Simulation summary

## single H adatom on bare CoSi2(111), ending in a Si-Co-Si trilayer
rev-vdW-DF2 results
remark: not checked against measurements
ΔE$_{ads}$ from the free atom (negative = exothermic): -2.891 eV

## a-InZnO (In:Zn = 5:1), O atom (bonded to 4 In; 3.97 Å from the defect) at interstitial H (charge -1; as H on metal; nearest metals In at 1.9 Å, In at 2.0 Å, Zn at 2.7 Å, In at 3.2 Å and In at 3.4 Å)
r2SCAN results
remark: such values missed their lab check; a learned potential made the glass; usually not the lowest form at this charge; the sign means little, as η is near 1
¹⁷O C_Q: -1.90 MHz
η$_Q$: 0.96

## Ge, N$_{\mathrm{Ge}}$–O$_{\mathrm{i}}$ center, at the measured lattice, charge 0, spin 1/2, about C1 symmetry, nucleus: Ge with 4 Ge at 2.45 Å, 6.17 Å from the atom with the most spin
DD-PBE0 on HSE06 geometries results
N↑ − N↓ in the atom's Voronoi cell: 0.020 electrons

## a-InGaO (In:Ga = 1:2), In atom (bonded to 6 O; 3.08 Å from the defect) at interstitial H (charge -1; as a hydroxyl; nearest metals Ga at 2.4 Å, Ga at 2.4 Å, Ga at 2.5 Å, In at 2.6 Å and Ga at 3.1 Å)
r2SCAN results
remark: not checked against measurements; a learned potential made the glass; metals trap two of the electrons, and in HSE06 such forms are almost never as stable as charge +1; includes a lasting rearrangement of the glass; without the cell's charged background, about 0.2 eV higher per unit of positive charge; with the core hole its sign may differ
initial-state In 1s core-level binding energy shift relative to the In average in the defect-free film: -0.15 eV
In 1s binding energy shift in the initial-state approximation, relative to the same atom without the defect: 0.14 eV

## elementary step SiH$_2$I$_2$* → SiHI$_2$* + H* on Mo$_3$Si(110) (Si termination) with PF$_3$ pre-adsorbed at 3.7 per nm², in-plane cell area 1.35 nm²
r2SCAN+rVV10//rev-vdW-DF2 results
remark: the same calculation in rev-vdW-DF2 missed its lab check on clean surfaces' barriers; the layer rearranges into a higher form than its reference, and a lower one may exist; the saddle is mainly another motion than the bond's breaking
intrinsic activation energy of the surface step, from the adsorbed reactant: 0.01 eV
transition-state energy relative to the gas-phase reactant: -0.96 eV
change in apparent activation energy relative to the clean surface, both measured from the gas phase: 0.86 eV

## a-InGaZnO (In:Ga:Zn = 1:2:1), Zn atom (bonded to 4 O; 3.50 Å from the defect) at interstitial H (charge -1; as a hydroxyl; nearest metals Ga at 2.5 Å, In at 2.7 Å, In at 3.0 Å, Ga at 3.1 Å and Zn at 3.1 Å)
r2SCAN results
remark: not checked against measurements; a learned potential made the glass; it may ionize in a larger cell; metals trap two of the electrons, and in HSE06 such forms are almost never as stable as charge +1; without the cell's charged background, about 0.2 eV higher per unit of positive charge; with the core hole its sign may differ
initial-state Zn 1s core-level binding energy shift relative to the Zn average in the defect-free film: 0.01 eV
Zn 1s binding energy shift in the initial-state approximation, relative to the same atom without the defect: 0.01 eV

## uncovered (110) face of molybdenum, C atom (bonded to 3 H and F) of intact adsorbed CH3F, adsorbate coverage of 0.89 per nm²
r2SCAN on r2SCAN+rVV10 geometries results
initial-state Bader charge of C (no core hole): 0.45 e
C Bader charge (core-hole state, incl. hole charge): -0.63 e
change in adsorbate Bader electron population from the ground state to the core-hole state (overestimates electron transfer): 0.57

## cubic SrTiO$_3$ (Pm-3m) doped with La on 12.5% of the Sr sites (2.1×10²¹ cm⁻³), neutral dopants on a regular lattice, r2SCAN cell of the dopant-free crystal, SOC off
r2SCAN results
remark: the same calculation in HSE06 missed its lab check; forms that distort the whole host were lower
calculated carrier-induced bandgap shift at matched electron density (undoped host, uniform neutralising background): 0.177 eV
optical effective mass of the undoped host with the same number of electrons added in a jellium background: 0.790 m_e
unscreened plasma energy ħω_p of the undoped host at the same electron density in jellium: 1.91 eV

## a-Ga$_2$O$_3$, O atom (bonded to 3 Ga at 1.84 to 1.99 Å) (the higher in coupling of 2 such), pristine, quenched model 8
HSE06 on r2SCAN geometries results
remark: such values missed their lab check; a learned potential made the glass
¹⁷O C_Q: 6.05 MHz

## Si vacancy near the interface of HfO$_2$/SiO$_2$ on Si$_{0.75}$Ge$_{0.25}$(001) pseudomorphically strained to Si, 3.1 Å into Si$_{0.75}$Ge$_{0.25}$ from interface 1 (top (001) face of Si$_{0.75}$Ge$_{0.25}$, in contact with SiO$_2$)
TASK results
remark: one site in one model; a metastable level in HSE06; the defect moves or rebonds away from this site; a nearby site is lower; a lower state of another sort isn't counted; the same calculation in HSE06 missed its lab check
Fermi level position above the Si$_{0.75}$Ge$_{0.25}$ VBM where the stable charge state changes between -1 and -2: 0.17 eV

## reaction of aqueous HF$_2$⁻ with SiH(NH$_2$)$_2$-H (H-rich nitride or polysilazane cluster) that breaks the Si-H bond, 3 additional explicit water molecules, 1 M etchant, associative mechanism, second alternative to the lowest pathway found
LC-ωPBE-D3(BJ)/SMD//B3LYP-D4 results
remark: this method missed its lab check
Gibbs free energy of activation ΔG‡ at 25 °C for the greatest climb from the reactants or any previously reached minimum: 111.0 kJ/mol

## single Ni atom adsorbed on a free-standing buckled antimonene monolayer
HSE06 results
remark: not checked against measurements
binding energy of the free neutral atom to the sheet (positive if bound): 2.64 eV

## NO adsorbed on Rh(111) precovered with 1.9 acac per nm², 1.57 nm² cell, acac: acetylacetonate
rev-vdW-DF2 results
remark: this method missed its lab check on clean surfaces; the clean surface's cell may differ in width
E$_{ads}$ − E$_{ads}$(clean surface), positive if weaker: -0.07 eV

## ZnTe, Ag$_{\mathrm{i}}$ center
DD-RSH-CAM results
remark: a lower state may be missing; this method missed its lab check
most positive stable charge: 1 e

## GaN, Mn$_{\mathrm{Ga}}$–O$_{\mathrm{N}}$ center, charge +1, spin 2, about Cs symmetry, nucleus: N with 1 Mn at 1.93 Å and 3 Ga at 1.97 to 1.98 Å, 1.93 Å from the atom with the most spin
HSE06 results
p contribution to the site's PAW-sphere spin magnetisation: -0.079 electrons

## reaction Ru(tmm)(CO)3* → Ru(tmm)(CO)2* + CO* on Ru(0001) precovered with 7.5 CO per nm², 1.59 nm² cell, tmm: trimethylenemethane
RPBE//rev-vdW-DF2 results
remark: an earlier saddle may be higher; the clean surface's value is doubtful
change in apparent activation energy relative to the clean surface, both measured from the gas phase: 2.26 eV

## N interstitial at the (114)[1$\bar{1}$0] symmetric tilt GB in C11b MoSi$_2$, 1 solute atom per 0.81 nm²
r2SCAN results
remark: not checked against measurements; the host has moments that may be an artifact; the fracture surfaces are metastable
Rice-Wang change in cleavage work per impurity atom (negative when embrittling), impurity left in place on cleavage: -1.72 eV
Δ(2γ_int), solute left at its as-cleaved site: -0.34 J/m²
free-surface segregation energy from an interstitial site in bulk MoSi$_2$ (negative if bound), solute left where the cleavage finds it: -4.31 eV

## wurtzite AlN (space group P63mc), Ge on Al's site next to Zn on Al's site, charge -1, spin 1/2, about C1 symmetry, nucleus: N with 3 Al at 1.86 to 1.88 Å and 1 Ge at 1.99 Å, 1.99 Å from the atom with the most spin
DD-PBE0 on HSE06 geometries results
remark: this charge is never the stable one
isotropic hyperfine parameter A$_{iso}$ of ¹⁴N: 74.7 MHz
nitrogen-14 anisotropic hyperfine parameter (A∥ − a)/2: 6.33 MHz
¹⁴N nuclear quadrupole coupling constant: 1.28 MHz
N↑ − N↓ in the atom's Voronoi cell: 0.145 electrons

## SiBCN (amorphous, 8 at% H, model formula Si$_{28}$B$_{24}$N$_{54}$C$_8$H$_{10}$), reaction Si-C + CH3OH → Si-OCH3 + H-C of one molecule with one Si-C bond, cleavage product of one typical scissile bond (1.81 Å), from attack at Si bearing 2 N and 2 C, leaving-group C attached to 2 B and 2 Si at 81°, 104° and 132° to the original bond
r2SCAN+rVV10 results
remark: the glass is a bond-switching model; other bonds change too; the attacked bond doesn't fully break
leaving-group distance d(Si–C_lg) at the attacked Si: 2.01 Å
d(Si–O) between the attacked atom and the O from the molecule: 1.81 Å
distance d(O–H) between the molecule's O and the H being transferred: 1.99 Å
C(leaving)–H(transferred) distance: 1.10 Å

## LaF3(0001), ligand transfer F* + SiHCl3 → Cl* + SiHFCl2, which hands Cl to a top La atom (originally bonded to 9 F), 1.33 nm² cell
transition-state theory on RPBE//r2SCAN+rVV10 results
remark: r2SCAN+rVV10 missed its lab check on barriers; a higher saddle may lie on the way; other bonds change too
common logarithm of the reaction frequency per free site in s⁻¹ at 150 °C, gas supplied at 1 Torr: -6.5
common logarithm of the reaction frequency per free site in s⁻¹ at 250 °C, gas supplied at 1 Torr: -5.1
common logarithm of the reaction frequency per free site in s⁻¹ at 350 °C, gas supplied at 1 Torr: -4.1

## bare (101) surface of anatase TiO$_2$, N atom (bonded to 2 N, and to Ti of the surface) of intact adsorbed benzotriazole, adsorbate coverage of 0.86 per nm²
PBEsol ΔSCF on r2SCAN+rVV10 geometries results
remark: not checked against measurements
core-level N 1s binding-energy shift (relative to N bonded to 2 N in gaseous benzotriazole): -0.01 eV

## 3C-SiC, Sn$_{\mathrm{C}}$ center, charge state +2, 2 unpaired electrons, free-carrier scattering neglected, defect concentration 1 × 10²⁰ cm⁻³
HSE06 (partly with r2SCAN force constants) + T-matrix and Boltzmann transport results
remark: the same calculation in r2SCAN missed its lab check on dopants that give free carriers; leaves out scattering by the defect's spin or reorientation; rough, as its electronic state depends on the k-points
average mass-only phonon-defect scattering rate at 2 THz: 1.2 ns⁻¹
average mass-only phonon-defect scattering rate at 3 THz: 10 ns⁻¹
average mass-only phonon-defect scattering rate at 4 THz: 79 ns⁻¹
average mass-only phonon-defect scattering rate at 6 THz: 300 ns⁻¹
average mass-only phonon-defect scattering rate at 8 THz: 83 ns⁻¹
average mass-only phonon-defect scattering rate at 12 THz: 72 ns⁻¹

## SiH$_3$SiHSiH$_3$ on Ni/Si-terminated NiSi(111) at an EtCp precoverage of 1.9 per nm², in-plane cell area 1.54 nm²
optB88-vdW//rev-vdW-DF2 results
remark: the same calculation in rev-vdW-DF2 missed its lab check on clean surfaces
formation energy referenced to gas-phase SiH$_4$ and H$_2$: -1.31 eV

## intermediate in the aqueous oxidation of the Si-Si bond of SiF3-SiH2CH3 (a cluster model of carbon-doped silicon) by HO2⁻, 3 further explicit waters, etchant at 1 mol/L, multistep oxidation; at this point: adduct
B3LYP-D4/C-PCM results
silicon–silicon separation along the bond to the leaving group: 2.364 Å
new-bond length d(Si–O): 1.779 Å
angle between the newly formed bond and the leaving-group bond: 85 °